Task: estimate the r2SCAN result for the (101) surface of CsSrBi (P4/nmm) (9.6 Å film).
Answer: calculated band gap 1.1 eV

Task: estimate the HISS result for the (010) face of orthorhombic Ba₂Cu₃O₅ (#71) (5.9 Å film).
Answer: calculated band gap 0.0 eV